formula & symmetry & case & functional & remark & result \\
\hline
Cu3Au-type Cu$_{3}$Pd & - & - & DFT-PBEsol & not checked against measurements & ρ₀λ product (constant mean free path approximation) 8.05 ×10⁻¹⁶ Ω m² \\
P-AlTi$_{3}$C & - & r2SCAN structure & DFT-HSE06 & the lattice has imaginary phonons at 295 K in one or more functionals & ρ₀λ product (constant mean free path approximation) 16.7 ×10⁻¹⁶ Ω m² \\
L21 InCu$_{2}$Sc & - & - & DFT-HSE06 & not checked against measurements & ρ₀λ product (constant mean free path approximation) 14.9 ×10⁻¹⁶ Ω m² \\
InCa & No. 139 & r2SCAN structure & LAK & - & a-axis ρ₀λ figure of merit in the constant-mean-free-path approximation 38.2 ×10⁻¹⁶ Ω m²; ρ₀λ product along c (constant mean free path approximation) 10.9 ×10⁻¹⁶ Ω m²; ρ·λ (constant-MFP model, with ρ taken as 3/Tr σ) 20.9 ×10⁻¹⁶ Ω m² \\
NiCaGe & No. 129 & r2SCAN structure & r2SCAN+SOC & - & a-axis ρ₀λ figure of merit in the constant-mean-free-path approximation 9.53 ×10⁻¹⁶ Ω m²; ρ₀λ product along c (constant mean free path approximation) 29.7 ×10⁻¹⁶ Ω m²; ρ·λ (constant-MFP model, with ρ taken as 3/Tr σ) 12.3 ×10⁻¹⁶ Ω m² \\
Mg2Ir5AlB2 & P4/mbm & r2SCAN structure & LAK & - & a-axis ρ₀λ figure of merit in the constant-mean-free-path approximation 22.2 ×10⁻¹⁶ Ω m²; ρ₀λ product along c (constant mean free path approximation) 9.65 ×10⁻¹⁶ Ω m²; ρ·λ (constant-MFP model, with ρ taken as 3/Tr σ) 15.5 ×10⁻¹⁶ Ω m² \\
L12 Pt$_{3}$Zr & No. 221 & r2SCAN structure & r2SCAN+SOC & - & ρ₀λ product (constant mean free path approximation) 69.5 ×10⁻¹⁶ Ω m² \\
AlLuB$_{4}$ & No. 55 & r2SCAN structure, axes c < a < b & DFT-r2SCAN & - & a-axis ρ₀λ figure of merit in the constant-mean-free-path approximation 32.5 ×10⁻¹⁶ Ω m²; ρλ along the b axis at constant λ 32.9 ×10⁻¹⁶ Ω m²; ρ₀λ product along c (constant mean free path approximation) 13.6 ×10⁻¹⁶ Ω m²; ρ·λ (constant-MFP model, with ρ taken as 3/Tr σ) 22.2 ×10⁻¹⁶ Ω m² \\